Calculated properties

Compound & Symmetry & System & Method & Remark & Result \\
\hline
monoclinic Sn4Se5S3 & Cm, #8 & uniaxial strain ∥ [100]: +1% & PBE & - & longest distance from Sn to its first shell of neighbours 2.753 Å; mean transverse strain -0.210 % \\
orthorhombic Sn2Si2CGe3 & Amm2, #38 & uniaxial strain ∥ [010]: +1% & PBEsol & - & longest distance from Sn to its first shell of neighbours 2.533 Å; mean transverse strain -0.406 % \\
SnPtTe4 & P2/m & -2% uniaxial strain along [010] & PBE+D3(BJ) & - & longest distance from Sn to its first shell of neighbours 2.981 Å; mean transverse strain 0.712 % \\
Sn2GeSiO8 & Cmmm & +1.5% biaxial strain in the (001) plane & PBE & - & longest distance from Sn to its first shell of neighbours 2.148 Å; strain normal to the (001) plane -0.929 % \\
Mn2Ir2SnSi & Pmn21 & +1% biaxial strain in the (001) plane & PBE & - & longest distance from Sn to its first shell of neighbours 2.921 Å; strain normal to the (001) plane -0.963 % \\
monoclinic Sn3Pb3S5Se & Cm, #8 & -1.5% biaxial strain parallel to (001) & PBEsol & - & longest distance from Sn to its first shell of neighbours 3.129 Å; strain normal to the (001) plane 1.206 % \\
monoclinic SnCdMg2O4 & Pm, #6 & at p = 2 GPa & rev-vdW-DF2 & - & longest distance from Sn to its first shell of neighbours 2.524 Å; change in volume -1.949 % \\
orthorhombic SnCu2Au & Amm2, #38 & +0.5% biaxial strain parallel to (001) & PBE & - & longest distance from Sn to its first shell of neighbours 3.117 Å; strain normal to the (001) plane -0.891 % \\
monoclinic Sn2Ge2Se3Te & Pm, #6 & uniaxial strain ∥ [010]: +0.8% & rev-vdW-DF2 & doubtful & longest distance from Sn to its first shell of neighbours 3.491 Å \\
orthorhombic Sn4Cu & Ccce, #68 & -2% biaxial strain parallel to (001) & PBE & - & longest distance from Sn to its first shell of neighbours 3.411 Å; strain normal to the (001) plane 1.933 % \\
orthorhombic Sn3HfO8 & Cmmm, #65 & - & PBE & - & longest distance from Sn to its first shell of neighbours 2.100 Å \\
orthorhombic Sn2Zn3Pt3 & Pmm2, #25 & -1% biaxial strain parallel to (010) & PBEsol & - & longest distance from Sn to its first shell of neighbours 3.248 Å; strain normal to the (010) plane 1.266 % \\
SnGe4SSe4 & C2/m & +0.5% biaxial strain in the (001) plane & PBEsol & - & longest distance from Sn to its first shell of neighbours 2.910 Å; strain normal to the (001) plane -0.311 % \\
monoclinic SnHg4GeSe8 & C2, #5 & uniaxial strain ∥ [010]: +3.6% & PBE & - & longest distance from Sn to its first shell of neighbours 2.587 Å; mean transverse strain -0.890 % \\
TiSn3Se8 & P2/m & +1.5% biaxial strain in the (100) plane & r2SCAN+D3(BJ) & - & longest distance from Sn to its first shell of neighbours 2.728 Å; strain normal to the (100) plane -1.659 % \\
orthorhombic Si2GeSn & Pmm2, #25 & uniaxial strain ∥ [001]: +3% & PBEsol & - & longest distance from Sn to its first shell of neighbours 2.612 Å; mean transverse strain -0.874 % \\
Sn3GeSe4 & Pm & +0.5% biaxial strain in the (001) plane & r2SCAN+rVV10 & - & longest distance from Sn to its first shell of neighbours 2.797 Å; strain normal to the (001) plane -0.302 % \\
orthorhombic SnSi2Ge3 & Imm2, #44 & - & r2SCAN & - & longest distance from Sn to its first shell of neighbours 2.644 Å \\
monoclinic WSnO5 & Pm, #6 & uniaxial strain ∥ [100]: +2.4% & PBEsol & - & longest distance from Sn to its first shell of neighbours 2.195 Å; mean transverse strain -0.496 % \\
monoclinic Sn4Se3S5 & Cm, #8 & +1.5% biaxial strain parallel to (001) & PBE+D3(BJ) & - & longest distance from Sn to its first shell of neighbours 2.722 Å; strain normal to the (001) plane -1.596 % \\
orthorhombic CdSbSnI & Pmmn, #59 & at p = 1.5 GPa & PBE+D3(BJ) & - & longest distance from Sn to its first shell of neighbours 3.413 Å; change in volume -4.121 % \\
Sn3Ge4Si3 & Cm & +1% biaxial strain in the (11-20) plane & r2SCAN & - & longest distance from Sn to its first shell of neighbours 2.675 Å; strain normal to the (11-20) plane -0.557 % \\
orthorhombic SnMg14Sb & Amm2, #38 & - & PBEsol & - & longest distance from Sn to its first shell of neighbours 3.400 Å \\
α-SnCN2H5I3 & Amm2, #38 & - & r2SCAN & - & longest distance from Sn to its first shell of neighbours 3.857 Å \\